Simulation summary

Calculations on AlSiSe (space group R-3m) with rev-vdW-DF2 yield a formation energy from the elements of -0.51 eV per atom.

With r²SCAN, we obtain for HfRu<sub>2</sub>TiO<sub>8</sub> (space group Cmm2) a Debye characteristic temperature from elastic data of 566.0 K.

Calculations on AlInGa4P2As4 (space group C222) with HSEsol yield an empirically estimated Vickers hardness of 7.021 GPa, a polycrystalline longitudinal sound velocity of 5.401 km/s, an isotropic aggregate V<sub>S</sub> of 3.095 km/s and a Debye characteristic temperature from elastic data of 363.7 K.

Calculations on NiAlSb (space group F-43m) with r²SCAN (remark: without LO-TO splitting) yield a highest Γ-point phonon frequency of 241 cm⁻¹.